| Formula | Space group | System | Functional | Theoretical electronic band gap [eV] | measured |
|---|---|---|---|---|---|
| niobium nitride | I41md | - | HSEsol | 0.88 | NbN (δ, cubic, Fm-3m): band gap 0 eV (a metal, no gap) |
| Al2ZnSiN4 | Pm | - | HSE06@PBE | 3.96 | - |
| Li3AsO4 | Pmn21 | +1.2% uniaxial strain along [001] | PBEsol | 4.22 | - |
| Ca2PH | P-6m2 | at 6 GPa | HSE06@PBE | 2.26 | - |